First-principles data

transition-state theory with Eckart tunneling on PBE0-D3(BJ)//ωB97X-D3(BJ) predicts that the gas-phase abstraction Ir(MeCp)(chd) + O → Ir(cyclo[C(CH2)CHCHCHCH])(chd) + OH (chd: 1,3-cyclohexadiene) (remark: not checked against measurements; a lower saddle may exist) has a log₁₀ of the rate coefficient in cm³ molecule⁻¹ s⁻¹ at 100 °C in the high-pressure limit of -10.4, a log₁₀ of the rate coefficient in cm³ molecule⁻¹ s⁻¹ at 200 °C in the high-pressure limit of -10.8, a log₁₀ of the rate coefficient in cm³ molecule⁻¹ s⁻¹ at 300 °C in the high-pressure limit of -11.0 and a log₁₀ of the rate coefficient in cm³ molecule⁻¹ s⁻¹ at 400 °C in the high-pressure limit of -11.2.
ωB97M-V/SMD//B3LYP-D4 gives the second intermediate in the aqueous cleavage of the In-O bond of In(OH)2(H2O)-OZn(OH)(H2O)2 (a cluster model of an oxide of In, Ga, Zn or Sn, such as IGZO or ITO) by H2O2 (keeping its O-O bond) (3 further explicit waters, etchant at 1 mol/L, a path on which the metal first binds the new group; at this point: with the bond whole and a new group other than water on the metal) an In-O WBO (bond to leaving group) of 0.39, a q_IAO(central In) of 1.56 e and an IAO atomic charge on the departing O atom of -0.98 e.
ωB97M-V//ωB97X-D3(BJ) predicts that the gas-phase dissociative ionization e⁻ + GeMe2I2 → GeMeI2 + CH3⁺ + 2 e⁻ (remark: not checked against measurements) has a thermochemical threshold at 0 K of 12.93 eV.
r²SCAN+rVV10 predicts that the reaction Ru(CO)3(tmm·H)* + H2 → RuH(CO)3* + tmm·H2 on a-Al2O3 with chemisorbed Ru(CO)3(tmm·H) (OH: 7.2 nm⁻², bound through O, formed from Ru(tmm)(CO)3 + O-H*) (1.11 nm² supercell) (remark: one patch of a glass that a learned potential made; the precursor's own reaction is doubtful; the slab has a lower form) has a Ru–H bond length of the newly formed bond in the product of 1.62 angstrom.
PBEsol ΔSCF on r²SCAN+rVV10 geometries gives a C atom (bonded to 2 H and 2 C; C-C 1.51 to 1.52 Å) of intact adsorbed BuNH2 on bare Mo(110) (coverage 0.89 per nm²) (remark: its lab check passed, but had no case like this) an EB(C 1s) (EF = 0, calibrated to one experimental line) of 284.96 eV.
r²SCAN predicts that a Ga atom (bonded to 4 O; 3.63 Å from the defect) at an O vacancy (charge +2; the missing O was bonded to 1 In, 1 Ga and 2 Zn; nearest metals Zn at 1.9 Å, Ga at 2.4 Å, Zn at 2.5 Å, In at 2.6 Å and Ga at 3.4 Å) in InGaZnO4 in the amorphous phase (remark: such values missed their lab check; a learned potential made the glass; includes a lasting rearrangement of the glass) has a C_Q (e²qQ/h) of ⁷¹Ga of 17.3 MHz and a ηQ of 0.43.
HSE06-D3(BJ)//r²SCAN+rVV10 gives the reaction HfI2* + F* + SiI4(g) → HfI3* + SiFI3(g) at a top Hf atom (originally bonded to 6 F) on HfF4(100) (1.52 nm² cell) (remark: not checked against measurements; a state may be metastable) a ΔE of ligand uptake of 0.36 eV.
r²SCAN+rVV10//rev-vdW-DF2 gives the reaction cyclo[CH2CH2CH2CH2CH2]* → cyclo[CH2CH2CH2CH2CH]* + H* on Si-terminated Mo3Si(110) (remark: the same calculation in rev-vdW-DF2 missed its lab check; the barrier may be too low, as DFT didn't follow the whole path) an Ea from the adsorbed reactant of 1.13 eV and an apparent activation energy relative to the gas-phase reactant of 0.61 eV.
ωB97X-D3(BJ) predicts that gaseous AlF3(C2H4) (name: (ethylene)trifluoroaluminium) has a zero-point energy correction of 1.678 eV.
a collision-limit estimate on PBE0-D3(BJ) predicts that the gas-phase reaction Ba(OEt)2 → Ba(OEt) + OEt (remark: not checked against measurements) has a common logarithm of an upper bound on the high-pressure-limit rate constant in s⁻¹ at 200 °C of -21.7, a common logarithm of an upper bound on the high-pressure-limit rate constant in s⁻¹ at 300 °C of -14.6 and a common logarithm of an upper bound on the high-pressure-limit rate constant in s⁻¹ at 400 °C of -9.7.
BEEF-vdW on rescaled rev-vdW-DF2 geometries predicts that a substitutional antimony impurity on a host site 0.8 Å below the stepped (10-15) face of ruthenium (remark: the same calculation in rev-vdW-DF2 missed its lab check on pure metals) has a substitutional incorporation energy (Sb source: gaseous SbH3 minus 3/2 H2, Ru sink: crystalline Ru) of -2.72 eV and an E_seg (vs. equivalent site 3.9 Å deep, negative when this site is preferred) of -2.11 eV.
r²SCAN+rVV10 predicts that the SiH3 adsorption complex on clean Cu(111) (molecular adsorption, coverage 1.14 nm⁻²) has a surface deformation energy of 0.06 eV, a distortion energy of the adsorbate, E_dist,ads of 0.17 eV, an interaction energy (E_int) of the distorted fragments, adsorbate and surface of -2.66 eV, an E_ads,nl (nonlocal dispersion part of the adsorption energy) of -0.23 eV, a ZPE change on adsorption of 0.06 eV and a highest harmonic wavenumber of the adsorbate of 2167 cm^-1.
HSE06 on r²SCAN geometries predicts that an In atom (bonded to 5 O at 1.99 to 2.23 Å) in indium zinc oxide (amorphous, 5 In per 1 Zn) (defect-free quenched configuration #2) (remark: such values missed their lab check, which had only other elements; a learned potential made the glass) has a ¹¹⁵In C_Q of -147 MHz.
HSE06 gives B in an interstitial position in cubic GaAs (minimum-energy geometry along the jump path) (remark: a rival form or path lies close; the same calculation in r2SCAN missed its lab check) a trace of the relaxation volume tensor for q = +1, EF at the VBM of 18.7 Å3 and a trace of the relaxation volume tensor for q = +1, EF at the CBM of 37.4 Å3.
r²SCAN+rVV10 predicts that one triplet O2 molecule in porous organosilicate glass (SiCOH) with a CH3:Si ratio of 2:3 (Si27C18O45H54 model) (energetically preferred site in one glass model, centered 2.64 Å from the nearest atom of the unperturbed network, closest approach O–H at 2.70 Å, guest at rest) (remark: the glass is a bond-switching model; the search can miss sites where the gas takes an electron or reacts) has a guest harm. vib. freq. (highest, glass fixed) of 1630 cm^-1, a rigid-host harmonic frequency ω of guest mode 2 (in descending order of frequency) of 100 cm^-1, a 3rd highest guest harmonic frequency in the frozen-host approximation of 80 cm^-1, an ω_harm of the guest (4th highest mode, fixed host) of 70 cm^-1, an ω_harm of the guest (5th highest mode, fixed host) of 40 cm^-1 and an ω_harm of the guest (6th highest mode, fixed host) of 40 cm^-1.
CCSD(T)//ωB97X-D3(BJ) gives H atom loss on electron ionization of gaseous CH3CF3 leaving a rearranged CF3CH2⁺ cation and 2 free electrons (parent molecule: 1,1,1-trifluoroethane) a thermochemical threshold at 0 K of 13.53 eV.
PBE0-D3(BJ)/SMD//B3LYP-D4 with no outer waters predicts that the aqueous conversion of [In(NO3)3(H2O)3] (octahedral, singlet, ligand bound by 3 O) to [In(NO3)3(H2O)4] (capped trigonal prismatic, singlet, ligand bound by 3 O) (balanced by liquid water; ligand, in any protonation state: nitrate) (remark: not checked against measurements) has a standard free energy change ΔG° at 25 °C of 26.1 kJ mol⁻¹.
transition-state theory on rev-vdW-DF2//r²SCAN+rVV10 gives the reaction [C2H3O2]* + Mo(CO)6 → [C2H3O2]Mo(CO)5* + CO at a full inhibitor layer of acetic acid (bound by AcOH + NH2* → C2H3O2* + NH3; 4.3 per nm²) on amorphous Si3N4 with 4.3 NH2 and 4.3 NH per nm² (1.16 nm² cell, gas at 10 Pa) (remark: not checked against measurements; its edge-sharing tetrahedra may be unusually reactive; one patch of a glass that a learned potential made; the slab has a lower form; with estimated vibrations) an Arrhenius parameter Ea for the rate constant from the adsorbed state at 250 °C of 1.37 eV, a lg(k/s⁻¹) for the reaction starting from the adsorbed state, 250 °C of -1.1, a log10 of the backward rate constant (s⁻¹) at 250 °C of 9.4 and a log10 of the reactive sticking coefficient at 250 °C of -13.7.
r²SCAN predicts that a Sr-on-Al substitution in wurtzite AlN (charge -1, atom: N with 3 Al at 1.82 Å and 1 Sr at 2.30 Å, 2.3 Å from the defect) has a ground-state partial charge on nitrogen from Bader analysis of -2.31 e and a N Bader charge variation ΔQ with respect to the perfect lattice of 0.09 e.
rev-vdW-DF2//r²SCAN+rVV10 predicts that octafluorocyclobutane adsorbed on bare Si(100), with buckled dimers (p(2×2)) (coverage 0.85 per nm², reacted: split into C4F6 (unbound) and 2 × F (on Si), 2 C-F bonds opened) (remark: the same calculation in r2SCAN+rVV10 missed its lab check; other products may be lower) has a reaction energy for chemisorption from the gas, with reaction at the surface (negative = exothermic) of -4.16 eV.
PBEsol + Boltzmann transport with a constant mean free path gives orthorhombic Cu2GeSe3 (space group Imm2) (geometry optimized at the r²SCAN level, axis convention a < c < b) (remark: the same calculation in r2SCAN missed its lab check; it has a gap, or nearly one, in some functional, so may be no metal; a component's sign depends on the scattering that is assumed; so anisotropic that a polycrystal's value can lie far from the mean) a 295 K ordinary Hall coeff. (low field, B along a, − for electrons, + for holes) of -43.3 ×10⁻¹⁰ m³/C, an ordinary Hall coefficient for B ∥ b and ωcτ ≪ 1 at 295 K (RH < 0 for electrons) of 26.4 ×10⁻¹⁰ m³/C, a normal Hall coefficient at 295 K in a weak magnetic field parallel to c (negative for n-type conduction) of -44.4 ×10⁻¹⁰ m³/C and an orientation-averaged normal Hall coefficient at 295 K (low field, negative for n-type conduction) of -20.4 ×10⁻¹⁰ m³/C.
LDA gives wurtzite GaN alloyed with Ca and Nb at 4.17% and 2.08% of the cation sites, respectively (cell relaxed to zero stress, single Ga45Ca2NbN48 SQS, all units switched together via the layered hexagonal phase) (remark: the same calculation in r2SCAN+rVV10 missed its lab check; real films switch at far lower fields) a homogeneous-switching coercive field from the path's steepest slope, forward of 36.8 MV/cm and an ideal coercive field from the steepest point of the switching energy profile, backward of 36.6 MV/cm.
r²SCAN gives an O atom (bonded to 3 In and 1 Ga; 3.02 Å from the defect) at an O vacancy holding two H (charge +2; as one H on metal and a hydroxyl; the missing O was bonded to 2 In, 1 Ga and 1 Zn; nearest metals Ga at 1.9 Å, Zn at 2.4 Å, In at 2.7 Å, In at 3.0 Å and In at 3.7 Å) in amorphous multicomponent oxide with In, Ga and Zn cations in a mole ratio of 3:2:1 (remark: such values missed their lab check; a learned potential made the glass; the sign means little, as η is near 1) a ¹⁷O quadrupolar coupling constant C_Q of -2.66 MHz and a ηQ of 0.97.
r²SCAN+rVV10 predicts that SiMe3(NHSiMe3) adsorbed on W(110), with half a layer of O in threefold hollows (2×1) (molecular adsorption, coverage 0.88 nm⁻²) has a Q_Bader(adsorbate), net of 0.01 e and a change in surface work function due to the adsorbate of -0.34 eV.